Calculated properties

Compound  Space group  System  Theory  Result
tetragonal Cu₄As  I4/m  under uniaxial strain of +1.2% in the [110] direction  r²SCAN+D3(BJ)  density of states within about 0.2 eV of the Fermi level 0.283 states/eV per atom; energy relative to the unstrained cell 0.576 meV/atom; uniaxial stress, positive in tension 1.166 GPa
monoclinic Ta₂Cu  P2₁/m  -  r2SCAN  density of states within about 0.2 eV of the Fermi level 0.892 states/eV per atom
trigonal BaLaAu₂Sn₂  P-3m1  under uniaxial strain of +0.5% in the [0001] direction  HSE06  density of states within about 0.2 eV of the Fermi level 0.521 states/eV per atom
AlPt2In  Cmcm  on the lattice of MgPt2In  r²SCAN+D3(BJ)+SOC  density of states within about 0.2 eV of the Fermi level 0.351 states/eV per atom